Calculated properties

[r2SCAN+rVV10] freestanding (101)-oriented tetragonal Hf0.5Zr0.5O2 (P42/nmc) thin film with a thickness of 5 cation layers, 3.6 x 3.6 x 5.2 Å reference cell for hkl, interleaved Hf and Zr planes, top and bottom surfaces each with 3 HCl adsorbed per 45 Å² cell (remark: not checked against measurements; it may have no barrier to the lower form; only metastable): magnitude of the cation off-centring relative to the anions, parallel to the surface, at the centre of the film = 0.037 Å, magnitude of the out-of-plane cation–anion polar displacement at the film center = 0.004 Å